amorphous mixed oxide of indium, gallium and zinc in the atomic proportions 1:4:1, Zn atom (bonded to 4 O; to 5 O without the defect; 2.42 Å from the defect) at an O vacancy (charge +2; the missing O was bonded to 2 Ga and 2 Zn; nearest metals Ga at 2.0 Å, Zn at 2.4 Å, Ga at 2.8 Å, Zn at 2.9 Å and Zn at 3.3 Å) by LAK on r²SCAN geometries (remark: such values missed their lab check; a learned potential made the glass) -> ⁶⁷Zn NQCC (C_Q) -17.5 MHz
fluorinated monoclinic HfO2(-111) surface (18.3 F/nm²), surface F atom (bonded to Hf; 0.5 Å below the adsorbate-free surface's top heavy atom) beside intact adsorbed BuSH, 0.76 nm⁻² coverage by r²SCAN+rVV10 (remark: the surface is metastable, as it has a lower form; a bond of the surface opens) -> F-Hf bond distance 1.91 Å
BiSbTe3 (P2/m), point defect Pt_Bi, chemically ordered alloy, elemental reservoirs (Δμ_i = 0 for all species) by hybrid DFT (HSE06) (remark: an unsure finite-size correction; a hybrid suits this metal reservoir poorly; not checked against measurements) -> formation energy with the Fermi level at midgap 0.39 eV, defect charge state q (E_F at midgap) 1 e, formation energy at the VBM for charge state +1 0.07 eV, formation energy at the VBM for charge state -1 0.80 eV
unmodified NiAl (110) surface, ordered monolayer of the amine C10H6F17N (R-NH2 → RNH2*, R = 1H,1H,2H,2H-perfluorodecyl), coverage 2.47 molecules nm⁻², 2 per surface cell by rev-vdW-DF2 (remark: this kind of calculation missed its lab check; such tilts were far too large) -> average chain tilt angle with respect to the surface normal 51.5 degrees
silicon dioxide (P3_121), cleavage on the (01-12) plane, α-quartz structure, cleaved between atomic planes 0.23 Å apart, O-terminated on one side and Si-terminated on the other by DFT (r2SCAN) (remark: the indices depend on the axes' setting, which may be turned 180° about c from the usual one) -> number of broken bonds per unit area 8.1 per nm², longitudinal modulus along the plane normal 125 GPa
diffusion of the interstitial O along the (112)[1-10] symmetric tilt grain boundary in C11b WSi2 by DFT-PBEsol (remark: not checked against measurements; some host atoms leave their sites in the lowest form) -> defect formation energy at the boundary minus that of the same defect in bulk WSi2 -1.89 eV
gaseous InI3, name: indium triiodide by binary-encounter-Bethe (BEB) theory on G0W0 levels//ωB97X-D3(BJ) (remark: not checked against measurements) -> electron energy at which the ionization cross section peaks 56 eV
anion-site S-doped P21/c monoclinic Hf0.5Zr0.5O2 at 1.56% of anion sites, zero stress, one Hf16Zr16O63S special quasirandom structure (SQS) by DFT-PBEsol (remark: not checked against measurements) -> smallest pseudocubic lattice constant 5.115 Å, pseudocubic lattice parameter b_pc, with a_pc ≤ b_pc ≤ c_pc 5.230 Å, longest cell edge in the pseudocubic setting 5.251 Å